Calculated properties

ordered Cs0.5Rb0.5YSe2 (P-6m2), neutral Rb_Cs defect, 32-atom cell, from the pure elements / r2SCAN meta-GGA / ΔEf 0.05 eV
Ge1 In1 Ni1 (F-43m), neutral Ge_In defect, 24-atom cell, from the pure elements / HSE06 hybrid DFT (remark: doubtful: it includes the strain energy of another functional's geometry) / ΔEf 0.03 eV